DFT results

| Formula | Symmetry | Functional | Result | experiment |
|---|---|---|---|---|
| Eu3PBi | P-6m2 | LDA | average DOS within approximately ±0.2 eV of the Fermi level 1.142 states/eV per atom; degree of spin polarisation around E$_{F}$ 95.54 %; maximum site-projected spin moment 6.789 Bohr magnetons | - |
| bromargyrite (AgBr) | - | HSE06@PBE | calculated E$_{gap}$ 1.9 eV | band gap 2.7 eV (rock-salt) |